First-principles data

Q: What does HSE06 give for Ga4AlAs3N2 in C2 (at 16 GPa)?
A: The frequency of the lowest Γ-point optical mode (negative values denote imaginary frequencies) is 106.2 cm-1.

Q: What does PBEsol give for stannite Ag2ZnSiS4?
A: The frequency of the lowest Γ-point optical mode (negative values denote imaginary frequencies) is 50.23 cm-1.